(010)-oriented orthorhombic Al3PAs2 surface [Cmc21, orthorhombic], film 10.3 angstroms in thickness
functional: r²SCAN
VBM depth below vacuum: 5.7 eV

(010)-oriented monoclinic iridium diphosphide surface [P21/c, monoclinic], film 11.6 angstroms in thickness
functional: r2SCAN+D3(BJ)-ATM
VBM depth below vacuum: 5.3 eV

magnesium scandium tin oxide (MgSc2SnO6), (10-10) film, ~9 Å thick, indexed on the ordered crystal's axes
functional: r²SCAN
VBM depth below vacuum: 5.5 eV

BaSbSe2F [P21/c], sheet, 1 layer
functional: HSE06+D3
VBM depth below vacuum: 6.1 eV

Ba2GeO4 [I4/mmm], (001) surface, 19.4 Å film
functional: LDA
VBM depth below vacuum: 3.3 eV

Hf2VSnS8 [P2/m], sheet, 2 layers
functional: r²SCAN
VBM depth below vacuum: 6.5 eV

diamond (carbon), (111) face, hydrogen-terminated film, 6.2 Å thick
functional: r²SCAN
VBM depth below vacuum: 3.9 eV

CaMg5P4 [P-3m1], (11-20) surface, 6.3 Å film
functional: LDA
VBM depth below vacuum: 4.8 eV

CuC2NH2Br, sheet
functional: HSE06
VBM depth below vacuum: 5.2 eV

cubic cesium scandium silver fluoride (Cs2ScAgF6) [Fm-3m, cubic], (110) face, film 9.5 angstroms in thickness
functional: r²SCAN
VBM depth below vacuum: 6.2 eV

(010)-oriented monoclinic GeSiN2O surface [Cc, monoclinic], film 11.3 angstroms in thickness
functional: LDA
VBM depth below vacuum: 6.8 eV

rhombohedral platinum(IV) sulfide [R-3m, rhombohedral], sheet, layer count 1
functional: HSE06+D3
VBM depth below vacuum: 7.0 eV

trigonal sodium silver thallium selenide (NaAg2TlSe2) [P-3m1, trigonal], (11-20) face, film 4.5 angstroms in thickness
functional: HISS+SOC
VBM depth below vacuum: 4.9 eV

monoclinic indium gallium aluminum nitride (InGaAl2N4) [C2/m, monoclinic], (010) face, film 7.5 angstroms in thickness
functional: HISS
VBM depth below vacuum: 5.1 eV

orthorhombic barium tin oxide (BaSn2O3) [Imma, orthorhombic], (001) face, film 10.3 angstroms in thickness
functional: HSE12
VBM depth below vacuum: 4.8 eV

(100)-oriented monoclinic BaMnAs2O8 surface [C2/m, monoclinic], film 8.1 angstroms in thickness
functional: r²SCAN
remark: not the ground state
VBM depth below vacuum: 7.0 eV

BeCd2SeTe2 [Imm2], (010) surface, 4.3 Å film
functional: TASK
VBM depth below vacuum: 5.0 eV

Ca2CdAs2 [Cmc21], (110) surface, 12.4 Å film
functional: HSE06
VBM depth below vacuum: 3.6 eV

Cd3Zn2S3Te2 [I-4m2], (100) surface, 8.4 Å film
functional: LDA
VBM depth below vacuum: 5.4 eV

(001)-oriented SC16 gallium(III) arsenide surface [Pa-3, cubic], film 10.4 angstroms in thickness
functional: LDA
VBM depth below vacuum: 5.0 eV
lab value: GaAs (F-43m): ionisation energy = 5.58 eV ((001) face, c(4x4) reconstruction, work function plus Fermi level position 0.73 eV)

(100)-oriented orthorhombic Al5P2Sb3 surface [Imm2, orthorhombic], film 8.3 angstroms in thickness
functional: LDA
VBM depth below vacuum: 5.2 eV

MgPbSnSe3 [P3m1], (11-20) surface, 6.2 Å film
functional: r²SCAN
VBM depth below vacuum: 4.7 eV

ZrSSe [P2/m], sheet, 2 layers
functional: r2SCAN+D3(BJ)
VBM depth below vacuum: 6.2 eV

IrPTe [P213], (001) surface, 12.0 Å film
functional: PBEsol
VBM depth below vacuum: 4.9 eV